Q: What does r²SCAN give for Al1 Ir2 O6 in C2/m, no. 12?
A: The formation energy is -1.58 eV/atom.

Task: estimate the r²SCAN result for Hf2 Ni3 Pd3 in P6_3/mmc, no. 194.
Answer: bulk modulus 196 GPa

Task: estimate the HSE06 with spin-orbit coupling where it matters, over all directions result for Ga4 Ge3 O12 in P2/m, no. 10.
Answer: mean electron effective mass 0.29 m_e

Task: estimate the HSE06 result for In1 Li1 N4 Sn2 in I-42m, no. 121.
Answer: net magnetic moment 0.00 μB/atom

Task: estimate the r²SCAN, against HSE06's band edges result for interstitial hydrogen in Be8 Hg2 Po7 Te3 in P1, no. 1.
Answer: defect's donor level, below the conduction-band bottom 1.51 eV, defect's acceptor level, above the valence-band top 0.47 eV, defect's deepest level, from the nearer band edge 0.47 eV and formation energy of interstitial H⁺ at the valence-band top 1.31 eV

Task: estimate the r²SCAN result for an Al1 C2 N1 Si2(162) slab in Pmn2_1, no. 31 (remark: may be polar).
Answer: surface energy 2.93 J/m2

Task: estimate the r²SCAN result for Cu1 Th1 in Cmcm, no. 63.
Answer: volume 22.7 Å³/atom

Q: What does HSE06 give for As32 Cd8 Mg8 Mo1 Sn15 in P-4, no. 81?
A: The calculated band gap is 0.84 eV.